Simulation summary

* Mg2PdSn2, film with its surfaces parallel to the (101) planes, slab thickness of about 9 Å, surface indexed in the ordered cell: SCAN+rVV10 computed band gap 0.00 eV